According to r2SCAN, an O atom (bonded to 1 In, 1 Ga and 2 Zn; to 1 Ga and 2 Zn without the defect; 3.06 Å from the defect) at an O vacancy holding one H (charge +1; as H on metal; the missing O was bonded to 1 In, 1 Ga and 2 Zn; nearest metals Ga at 1.9 Å, Zn at 2.3 Å, In at 2.5 Å, Zn at 2.6 Å and Ga at 3.2 Å) in amorphous In-Ga-Zn-O (In:Ga:Zn = 3:2:1) (remark: not checked against measurements; a learned potential made the glass; includes a lasting rearrangement of the glass; without the cell's charged background, about 0.2 eV higher per unit of positive charge; with the core hole its sign may differ) has an initial-state O 1s binding-energy shift (relative to its element's mean in the defect-free film) of 0.35 eV and an initial-state O 1s binding-energy shift (relative to the same atom without the defect) of 0.33 eV.
At the r2SCAN level, an O atom (of a hydroxyl; neighbours Zn at 2.17 Å (which has 4 O), In at 2.20 Å (5 O), In at 2.34 Å (3 O); H at 1.009 Å; 1.01 Å from the defect) at interstitial H (charge -1; as a hydroxyl; nearest metals Zn at 2.2 Å, In at 2.4 Å, In at 2.5 Å, In at 2.7 Å and In at 3.1 Å) in a-InZnO (In:Zn = 5:1) (remark: not checked against measurements; a learned potential made the glass; the structure isn't a minimum in HSE06; it may ionize in a larger cell; metals trap two of the electrons, and in HSE06 such forms are almost never as stable as charge +1; includes a lasting rearrangement of the glass; without the cell's charged background, about 0.2 eV higher per unit of positive charge; with the core hole its sign may differ) shows an initial-state O 1s binding-energy shift (relative to its element's mean in the defect-free film) of 0.76 eV and an initial-state O 1s binding-energy shift (relative to the same atom without the defect) of 1.08 eV.
At the r2SCAN level, an O atom (bonded to 3 Ga; 2.37 Å from the defect) at an O vacancy holding two H (charge 0; as two H on metals; the missing O was bonded to 3 Ga; nearest metals Ga at 1.6 Å, Ga at 2.0 Å, Ga at 2.1 Å, Ga at 3.0 Å and Ga at 3.6 Å) in amorphous-phase Ga2O3 (remark: not checked against measurements; a learned potential made the glass; with the core hole its sign may differ) shows an initial-state O 1s binding-energy shift (relative to its element's mean in the defect-free film) of 0.15 eV and an initial-state O 1s binding-energy shift (relative to the same atom without the defect) of -0.23 eV.
According to r2SCAN, an O atom (bonded to 1 Ga and 3 Zn; 3.70 Å from the defect) at an O vacancy (charge 0; the missing O was bonded to 2 Ga and 1 Zn; nearest metals Ga at 1.7 Å, Zn at 1.7 Å, Ga at 2.4 Å, Ga at 3.2 Å and Ga at 3.5 Å) in amorphous Ga-Zn oxide (Ga:Zn = 2:1) (remark: not checked against measurements; a learned potential made the glass; with the core hole its sign may differ) has an initial-state O 1s binding-energy shift (relative to its element's mean in the defect-free film) of 0.25 eV and an initial-state O 1s binding-energy shift (relative to the same atom without the defect) of -0.12 eV.
At the r2SCAN level, an O atom (bonded to 1 Ga and 2 Zn; 3.45 Å from the defect) at interstitial H (charge -1; as H on metal; nearest metals Zn at 1.6 Å, Zn at 1.7 Å, Zn at 2.0 Å, Zn at 2.7 Å and Zn at 3.4 Å) in amorphous Ga-Zn oxide (Ga:Zn = 1:2) (remark: not checked against measurements; a learned potential made the glass; usually not the lowest form at this charge; without the cell's charged background, about 0.2 eV higher per unit of positive charge; with the core hole its sign may differ) shows an initial-state O 1s binding-energy shift (relative to its element's mean in the defect-free film) of -0.41 eV and an initial-state O 1s binding-energy shift (relative to the same atom without the defect) of -0.12 eV.
At the r2SCAN level, an O atom (bonded to 2 Ga and 1 Zn; 2.97 Å from the defect) at interstitial H (charge -1; as a hydroxyl; nearest metals Ga at 2.3 Å, Zn at 2.4 Å, Zn at 2.6 Å, Zn at 2.7 Å and Zn at 2.9 Å) in a-GaZnO (Ga:Zn = 1:1) (remark: not checked against measurements; a learned potential made the glass; metals trap two of the electrons; without the cell's charged background, about 0.2 eV higher per unit of positive charge; with the core hole its sign may differ) shows an initial-state O 1s binding-energy shift (relative to its element's mean in the defect-free film) of 0.02 eV and an initial-state O 1s binding-energy shift (relative to the same atom without the defect) of 0.23 eV.
At the r2SCAN level, an O atom (bonded to 1 In and 2 Ga; 3.84 Å from the defect) at an O vacancy (charge +2; the missing O was bonded to 2 In and 1 Ga; nearest metals Ga at 2.6 Å, In at 2.6 Å, In at 2.8 Å, In at 3.2 Å and In at 3.4 Å) in amorphous In-Ga oxide (In:Ga = 2:1) (remark: not checked against measurements; a learned potential made the glass; includes a lasting rearrangement of the glass; without the cell's charged background, about 0.2 eV higher per unit of positive charge; with the core hole its sign may differ) shows an initial-state O 1s binding-energy shift (relative to its element's mean in the defect-free film) of -0.12 eV and an initial-state O 1s binding-energy shift (relative to the same atom without the defect) of 0.23 eV.
According to r2SCAN, an O atom (bonded to 2 In and 1 Ga; 3.41 Å from the defect) at interstitial H (charge -1; as a hydroxyl; nearest metals Ga at 2.3 Å, Ga at 2.6 Å, In at 2.6 Å, Ga at 2.7 Å and In at 2.7 Å) in a-InGaO (In:Ga = 1:1) (remark: not checked against measurements; a learned potential made the glass; metals trap two of the electrons, and in HSE06 such forms are almost never as stable as charge +1; includes a lasting rearrangement of the glass; without the cell's charged background, about 0.2 eV higher per unit of positive charge; with the core hole its sign may differ) has an initial-state O 1s binding-energy shift (relative to its element's mean in the defect-free film) of 0.16 eV and an initial-state O 1s binding-energy shift (relative to the same atom without the defect) of 0.15 eV.
According to r2SCAN, an O atom (bonded to 3 In; 3.45 Å from the defect) at an O vacancy holding two H (charge 0; as two H on metals; the missing O was bonded to 4 In; nearest metals In at 2.1 Å, In at 2.2 Å, In at 2.4 Å, In at 2.6 Å and In at 3.8 Å) in amorphous In-Ga-Zn oxide (In:Ga:Zn = 3:1:1) (remark: not checked against measurements; a learned potential made the glass; the structure isn't a minimum in HSE06; with the core hole its sign may differ) has an initial-state O 1s binding-energy shift (relative to its element's mean in the defect-free film) of -0.20 eV and an initial-state O 1s binding-energy shift (relative to the same atom without the defect) of -0.14 eV.
According to r2SCAN, an O atom (bonded to 1 In, 1 Ga and 1 Zn; 2.84 Å from the defect) at an O vacancy with one H 4.2 Å away (charge -1; as H on metal; the missing O was bonded to 2 In, 1 Ga and 1 Zn; the metals nearest to the vacant site are In at 1.6 Å, In at 2.0 Å, Zn at 2.2 Å, Ga at 3.3 Å and Ga at 3.4 Å) in amorphous-phase InGaZnO4 (remark: not checked against measurements; a learned potential made the glass; metals trap two of the electrons, and in HSE06 such forms are almost never as stable as charge +1; without the cell's charged background, about 0.2 eV higher per unit of positive charge; with the core hole its sign may differ) has an initial-state O 1s binding-energy shift (relative to its element's mean in the defect-free film) of 0.09 eV and an initial-state O 1s binding-energy shift (relative to the same atom without the defect) of 0.11 eV.
According to r2SCAN, an O atom (bonded to 2 In and 1 Ga; 2.26 Å from the defect) at an O vacancy (charge +2; the missing O was bonded to 1 In, 1 Ga and 2 Zn; nearest metals Zn at 2.1 Å, Zn at 2.3 Å, In at 2.4 Å, Ga at 2.4 Å and Zn at 3.3 Å) in amorphous In-Ga-Zn-O (In:Ga:Zn = 2:1:3) (remark: not checked against measurements; a learned potential made the glass; without the cell's charged background, about 0.2 eV higher per unit of positive charge; with the core hole its sign may differ) has an initial-state O 1s binding-energy shift (relative to its element's mean in the defect-free film) of 0.35 eV and an initial-state O 1s binding-energy shift (relative to the same atom without the defect) of 0.89 eV.
At the r2SCAN level, an O atom (bonded to 2 Ga and 1 Zn; 3.36 Å from the defect) at interstitial H (charge -1; as H on metal; nearest metals In at 1.8 Å, In at 3.0 Å, Ga at 3.1 Å, Ga at 3.2 Å and Ga at 3.2 Å) in amorphous In-Ga-Zn-O (In:Ga:Zn = 1:4:1) (remark: not checked against measurements; a learned potential made the glass; usually not the lowest form at this charge; includes a lasting rearrangement of the glass; without the cell's charged background, about 0.2 eV higher per unit of positive charge; with the core hole its sign may differ) shows an initial-state O 1s binding-energy shift (relative to its element's mean in the defect-free film) of -0.23 eV and an initial-state O 1s binding-energy shift (relative to the same atom without the defect) of 0.09 eV.
According to r2SCAN, an O atom (bonded to 3 Ga; 3.03 Å from the defect) at an O vacancy holding one H (charge +1; as H on metal; the missing O was bonded to 1 In and 2 Ga; nearest metals Ga at 1.9 Å, Ga at 2.1 Å, In at 2.2 Å, Ga at 3.6 Å and Ga at 3.6 Å) in a-InGaO (In:Ga = 1:5) (remark: not checked against measurements; a learned potential made the glass; without the cell's charged background, about 0.2 eV higher per unit of positive charge; with the core hole its sign may differ) has an initial-state O 1s binding-energy shift (relative to its element's mean in the defect-free film) of -0.33 eV and an initial-state O 1s binding-energy shift (relative to the same atom without the defect) of 0.02 eV.
According to r2SCAN, an O atom (bonded to 2 Ga and 1 Zn; to 2 Ga without the defect; 2.87 Å from the defect) at an O vacancy with one H 4.8 Å away (charge -1; as H on metal; the missing O was bonded to 1 In and 2 Zn; the metals nearest to the vacant site are In at 1.4 Å, Zn at 2.0 Å, Zn at 2.5 Å, Zn at 3.1 Å and Zn at 3.3 Å) in amorphous In-Ga-Zn oxide (In:Ga:Zn = 1:1:2) (remark: not checked against measurements; a learned potential made the glass; metals trap two of the electrons, and in HSE06 such forms are almost never as stable as charge +1; without the cell's charged background, about 0.2 eV higher per unit of positive charge; with the core hole its sign may differ) has an initial-state O 1s binding-energy shift (relative to its element's mean in the defect-free film) of -0.18 eV and an initial-state O 1s binding-energy shift (relative to the same atom without the defect) of 0.26 eV.
According to r2SCAN, an O atom (bonded to 1 In and 2 Ga; 3.41 Å from the defect) at an O vacancy holding one H (charge +1; as H on metal; the missing O was bonded to 2 In and 1 Ga; nearest metals Ga at 1.9 Å, In at 2.7 Å, Ga at 3.0 Å, Ga at 3.2 Å and In at 3.2 Å) in amorphous In-Ga oxide (In:Ga = 1:2) (remark: not checked against measurements; a learned potential made the glass; without the cell's charged background, about 0.2 eV higher per unit of positive charge; with the core hole its sign may differ) has an initial-state O 1s binding-energy shift (relative to its element's mean in the defect-free film) of -0.12 eV and an initial-state O 1s binding-energy shift (relative to the same atom without the defect) of -0.01 eV.
At the r2SCAN level, an O atom (bonded to 1 In and 3 Zn; to 1 In and 4 Zn without the defect; 2.58 Å from the defect) at an O vacancy (charge 0; the missing O was bonded to 2 In and 1 Zn; nearest metals Zn at 1.2 Å, In at 1.9 Å, In at 2.1 Å, Zn at 3.2 Å and Zn at 3.4 Å) in amorphous In-Zn oxide (In:Zn = 1:3) (remark: not checked against measurements; a learned potential made the glass; with the core hole its sign may differ) shows an initial-state O 1s binding-energy shift (relative to its element's mean in the defect-free film) of 0.53 eV and an initial-state O 1s binding-energy shift (relative to the same atom without the defect) of 0.41 eV.
At the r2SCAN level, an O atom (bonded to 1 Ga and 2 Zn; 3.69 Å from the defect) at interstitial H (charge +1; as a hydroxyl; nearest metals Zn at 2.4 Å, Zn at 2.5 Å, Zn at 2.6 Å, Zn at 2.6 Å and Ga at 2.8 Å) in a-GaZnO (Ga:Zn = 1:5) (remark: not checked against measurements; a learned potential made the glass; without the cell's charged background, about 0.2 eV higher per unit of positive charge; with the core hole its sign may differ) shows an initial-state O 1s binding-energy shift (relative to its element's mean in the defect-free film) of -0.15 eV and an initial-state O 1s binding-energy shift (relative to the same atom without the defect) of 0.09 eV.
According to r2SCAN, an O atom (bonded to 2 In and 2 Zn; 3.57 Å from the defect) at an O vacancy (charge 0; the missing O was bonded to 1 In and 3 Zn; nearest metals In at 2.1 Å, Zn at 2.2 Å, Zn at 2.5 Å, Zn at 2.7 Å and Zn at 3.1 Å) in a-InZnO (In:Zn = 1:5) (remark: not checked against measurements; a learned potential made the glass; it may ionize in a larger cell; with the core hole its sign may differ) has an initial-state O 1s binding-energy shift (relative to its element's mean in the defect-free film) of 0.00 eV and an initial-state O 1s binding-energy shift (relative to the same atom without the defect) of -0.12 eV.
At the r2SCAN level, an O atom (bonded to 2 In and 1 Ga; 3.74 Å from the defect) at an O vacancy holding one H (charge -1; as H on metal; the missing O was bonded to 4 In; nearest metals In at 1.5 Å, In at 2.1 Å, In at 2.2 Å, In at 2.5 Å and Zn at 3.7 Å) in amorphous In-Ga-Zn-O (In:Ga:Zn = 5:1:6) (remark: not checked against measurements; a learned potential made the glass; it may ionize in a larger cell; metals trap two of the electrons, and in HSE06 such forms are almost never as stable as charge +1; without the cell's charged background, about 0.2 eV higher per unit of positive charge; with the core hole its sign may differ) shows an initial-state O 1s binding-energy shift (relative to its element's mean in the defect-free film) of -0.11 eV and an initial-state O 1s binding-energy shift (relative to the same atom without the defect) of -0.31 eV.
According to r2SCAN, an O atom (bonded to 3 Ga; 3.84 Å from the defect) at interstitial H (charge -1; as a hydroxyl; nearest metals Ga at 2.3 Å, Ga at 2.3 Å, Ga at 2.7 Å, In at 2.8 Å and In at 2.9 Å) in amorphous In-Ga-Zn-O (In:Ga:Zn = 2:3:1) (remark: not checked against measurements; a learned potential made the glass; metals trap two of the electrons, and in HSE06 such forms are almost never as stable as charge +1; without the cell's charged background, about 0.2 eV higher per unit of positive charge; with the core hole its sign may differ) has an initial-state O 1s binding-energy shift (relative to its element's mean in the defect-free film) of 0.34 eV and an initial-state O 1s binding-energy shift (relative to the same atom without the defect) of 0.19 eV.
At the r2SCAN level, an O atom (bonded to 3 Ga; 2.56 Å from the defect) at interstitial H (charge -1; as H on metal; nearest metals Ga at 1.5 Å, Ga at 2.7 Å, Ga at 2.8 Å, Ga at 3.2 Å and Zn at 3.4 Å) in amorphous Ga-Zn oxide (Ga:Zn = 5:1) (remark: not checked against measurements; a learned potential made the glass; usually not the lowest form at this charge; without the cell's charged background, about 0.2 eV higher per unit of positive charge; with the core hole its sign may differ) shows an initial-state O 1s binding-energy shift (relative to its element's mean in the defect-free film) of 0.53 eV and an initial-state O 1s binding-energy shift (relative to the same atom without the defect) of -0.08 eV.
At the r2SCAN level, an O atom (bonded to 1 In and 3 Zn; 3.96 Å from the defect) at interstitial H (charge +1; as a hydroxyl; nearest metals Zn at 2.4 Å, Zn at 2.5 Å, Zn at 2.6 Å, In at 2.7 Å and Zn at 3.0 Å) in a-InZnO (In:Zn = 1:2) (remark: not checked against measurements; a learned potential made the glass; without the cell's charged background, about 0.2 eV higher per unit of positive charge; with the core hole its sign may differ) shows an initial-state O 1s binding-energy shift (relative to its element's mean in the defect-free film) of -0.12 eV and an initial-state O 1s binding-energy shift (relative to the same atom without the defect) of 0.07 eV.
According to r2SCAN, an O atom (bonded to 3 Ga; to 4 Ga without the defect; 3.72 Å from the defect) at interstitial H (charge -1; as a hydroxyl; nearest metals Ga at 2.4 Å, In at 2.6 Å, In at 2.7 Å, In at 2.8 Å and In at 2.9 Å) in a-InGaO (In:Ga = 3:1) (remark: not checked against measurements; a learned potential made the glass; metals trap two of the electrons, and in HSE06 such forms are almost never as stable as charge +1; includes a lasting rearrangement of the glass; without the cell's charged background, about 0.2 eV higher per unit of positive charge; with the core hole its sign may differ) has an initial-state O 1s binding-energy shift (relative to its element's mean in the defect-free film) of 0.32 eV and an initial-state O 1s binding-energy shift (relative to the same atom without the defect) of 0.13 eV.
At the r2SCAN level, an O atom (bonded to 2 In and 1 Zn; 3.43 Å from the defect) at an O vacancy with one H 3.5 Å away (charge -1; as H on metal; the missing O was bonded to 2 In and 1 Zn; the metals nearest to the vacant site are In at 1.6 Å, Zn at 1.7 Å, Zn at 1.8 Å, In at 3.6 Å and Zn at 4.0 Å) in amorphous In-Ga-Zn-O (In:Ga:Zn = 2:1:2) (remark: not checked against measurements; a learned potential made the glass; metals trap two of the electrons, and in HSE06 such forms are almost never as stable as charge +1; without the cell's charged background, about 0.2 eV higher per unit of positive charge; with the core hole its sign may differ) shows an initial-state O 1s binding-energy shift (relative to its element's mean in the defect-free film) of -0.72 eV and an initial-state O 1s binding-energy shift (relative to the same atom without the defect) of -0.25 eV.
At the r2SCAN level, an O atom (neighbours Ga at 1.84 Å (which has 4 O), In at 2.02 Å (6 O), In at 2.10 Å (6 O); 2.98 Å from the defect) at an O vacancy (charge 0; the missing O was bonded to 2 Ga and 1 Zn; nearest metals Ga at 1.5 Å, Ga at 1.7 Å, Zn at 2.1 Å, Ga at 3.2 Å and In at 3.5 Å) in amorphous In-Ga-Zn-O (In:Ga:Zn = 10:1:1) (remark: not checked against measurements; a learned potential made the glass; it may ionize in a larger cell; with the core hole its sign may differ) shows an initial-state O 1s binding-energy shift (relative to its element's mean in the defect-free film) of -0.58 eV and an initial-state O 1s binding-energy shift (relative to the same atom without the defect) of -0.55 eV.
At the r2SCAN level, an O atom (bonded to 2 In and 2 Zn; 2.97 Å from the defect) at an O vacancy holding one H (charge +1; as H on metal; the missing O was bonded to 2 In and 2 Zn; nearest metals Zn at 1.9 Å, In at 2.1 Å, In at 2.2 Å, Zn at 2.3 Å and Zn at 3.0 Å) in a-InZnO (In:Zn = 1:1) (remark: not checked against measurements; a learned potential made the glass; without the cell's charged background, about 0.2 eV higher per unit of positive charge; with the core hole its sign may differ) shows an initial-state O 1s binding-energy shift (relative to its element's mean in the defect-free film) of -0.13 eV and an initial-state O 1s binding-energy shift (relative to the same atom without the defect) of 0.07 eV.
According to r2SCAN, an O atom (bonded to 1 Ga and 3 Zn; 3.00 Å from the defect) at an O vacancy holding one H (charge +1; as H on metal; the missing O was bonded to 1 Ga and 2 Zn; nearest metals Zn at 1.8 Å, Ga at 1.8 Å, Ga at 2.8 Å, Zn at 2.9 Å and Zn at 3.4 Å) in amorphous In-Ga-Zn-O (In:Ga:Zn = 1:3:6) (remark: not checked against measurements; a learned potential made the glass; without the cell's charged background, about 0.2 eV higher per unit of positive charge; with the core hole its sign may differ) has an initial-state O 1s binding-energy shift (relative to its element's mean in the defect-free film) of 0.06 eV and an initial-state O 1s binding-energy shift (relative to the same atom without the defect) of 0.03 eV.
According to r2SCAN, an O atom (neighbours In at 2.12 Å (which has 5 O), In at 2.13 Å (5 O), In at 2.18 Å (5 O)) in a-InZnO (In:Zn = 2:1) (no defects, quench #5) (remark: not checked against measurements; a learned potential made the glass) has an initial-state O 1s binding-energy shift (relative to its element's mean in the defect-free film) of 0.21 eV.